r2SCAN+rVV10 gives aniline adsorbed on Si0.5Ge0.5(100), with OH on each dimer's Si and H on its Ge, on alternate sides of the row (coverage 0.82 per nm², intact) (remark: not checked against measurements; one random arrangement of the alloy) an adsorption energy (negative if bound) of -0.76 eV.
harmonic transition-state theory on optB88-vdW//rev-vdW-DF2 predicts that the elementary step CH2CHC(O)CHCHCHC* + O* → CH2CHC(O)CHCCHC* + OH* on Ni(111) (remark: the same calculation in rev-vdW-DF2 missed its lab check on barriers) has a lg(k_rev/s⁻¹) at 300 °C, site-normalised, unit coverages of 4.0.
rev-vdW-DF2 gives CNH2(ads) on Mo(321) a shortest interfacial C–Mo bond, adsorbate C to surface Mo of 2.13 Å, a shortest interfacial N–Mo bond, adsorbate N to surface Mo of 2.26 Å, a length of the C–N bond in the adsorbed state of 1.45 Å and a longest N–H bond in the adsorbed species of 1.03 Å.
RPBE//r2SCAN+rVV10 gives the reaction MoCp2H2 → MoH(C5H5)2* + H* (MoCp2H2 = bis(cyclopentadienyl)dihydridomolybdenum) on bare Co(0001) (0.84 nm² cell) (remark: not checked against measurements) a reaction energy from the separated reactants to the adsorbed products, with the surface annealed of 0.38 eV.
HSE06-D3(BJ)//r2SCAN+rVV10 gives the reaction Sr(acac)2* → Sr vacancy + Sr(acac)2(g) at a top Sr atom (originally bonded to 7 F) on SrF2(111) facet (1.29 nm² cell) (remark: not checked against measurements; crowded by its periodic images) a ΔE_des of the etch product of 5.05 eV.
RPBE//rev-vdW-DF2 predicts that the reaction cyclo[CH(CH2CH3)CH2CH2CH2CH2]* → cyclo[C(CH2CH3)CH2CH2CH2CH2]* + H* on Al-terminated RuAl(100) (remark: the reactant is unbound in this method, so this means little) has an activation energy from the adsorbed reactant of 1.94 eV.
HISS predicts that an O vacancy with one H inside, in amorphous InGaO (cation ratio In:Ga = 1:1) (Fermi level at the conduction band minimum, against ½O2 and ½H2) (remark: a learned potential made the glass; not checked against measurements) has a σ of the defect formation energy E^f over all sampled sites for q = +1 of 0.46 eV.
CCSD(T)//ωB97X-D3(BJ) gives gaseous YH2 (name: yttrium dihydride) (remark: not checked against measurements; spin-contaminated) an EA_v of 0.98 eV, an adiabatic electron affinity of 1.05 eV and a vertical detachment energy (VDE) of the anion of 1.06 eV.
LDA predicts that polar orthorhombic HfO2 (space group Pca2_1) with 12.5% of the cations replaced by Sc and 6.25% of the anions replaced by F (stress-free, one quasi-random Hf28Sc4O60F4 cell, single domain, axis 1 the long one and 3 along the polarization as counted from fluorite) (remark: not checked against measurements) has an elastic stiffness coefficient c44 (Voigt notation) of 90 GPa, an elastic stiffness coefficient c55 (Voigt notation) of 95 GPa and an elastic stiffness coefficient c66 (Voigt notation) of 131 GPa.
r2SCAN-D4//ωB97X-D3(BJ) predicts that the gas-phase dissociative ionization e⁻ + BMe(OMe) → BMe + OCH3⁺ (rearranged) + 2 e⁻ (remark: not checked against measurements) has a thermochemical reaction threshold ΔE(0 K) of 12.31 eV.
PBE0-D3(BJ)/SMD//B3LYP-D4 gives Si(CH3)(OH)2–OH + HF2⁻(aq) (Si–O cleavage, low-k SiCOH cluster model) (3 further explicit waters, etchant at 1 mol/L, an alternative to the lowest path found, associative path) (remark: this method missed its lab check) an effective activation Gibbs energy at 25 °C (maximum rise above the lowest preceding minimum, reactants included) of 70.4 kJ mol⁻¹.
ωB97M-V//ωB97X-D3(BJ) gives OH⁻ formation from gaseous HfF3(OH) by electron-induced ion-pair dissociation, leaving HfF3⁺ (remark: not checked against measurements) a thermochemical reaction threshold ΔE(0 K) of 12.09 eV.
PBEsol predicts that polar orthorhombic (Pca21) HfO2 with Si on 6.25% of the cation sites ((111) film at 0% biaxial strain, one quasi-random Hf30Si2O64 cell, uniform polarization reversal with the polar and spacer layers swapping roles) (remark: not checked against measurements; another path to the same state is lower) has a switching barrier Eb of 38.5 meV per formula unit.
B2GP-PLYP-D3(BJ)//ωB97X-D3(BJ) predicts that the gas-phase dissociative ionization e⁻ + SiMeF3 → SiMeF2 + F⁺ + 2 e⁻ (remark: not checked against measurements) has a thermochemical reaction threshold ΔE(0 K) of 24.36 eV.
PBEsol on r2SCAN+rVV10 geometries gives a zero-bias MIM junction of FE Hf0.5Zr0.5O2(001) (Pca2_1) with Mo(110) on both sides (8 cation planes thick, ordered alloy, bcc Mo strained to fit the film, abrupt single-domain model, polarization counted from cubic fluorite, with 1/2 F added for each outermost cation at its top interface, polarized away from the top interface) (remark: not checked against measurements) a change in electron barrier height at the top interface relative to the stoichiometric interface of -0.20 eV.
HSE06 ΔSCF on r2SCAN geometries predicts that a Zn atom (neighbours O at 1.95, 2.01, 2.04 and 2.47 Å; H at 1.70 Å; nearest metal Zn at 3.01 Å; 1.7 Å from the defect) at an O vacancy holding one H (charge +1; as H on metal; the missing O was bonded to 2 In and 2 Zn; nearest metals Zn at 1.7 Å, Zn at 2.0 Å, In at 2.1 Å, In at 3.0 Å and In at 3.5 Å) in a-InGaZnO4 model prepared by cooling at 270 K/ps (remark: not checked against measurements; a learned potential made the glass; without the cell's charged background, about 0.2 eV higher per unit of positive charge) has a Zn 2p core-level shift (CLS) from the mean Zn binding energy in the pristine film of 0.55 eV.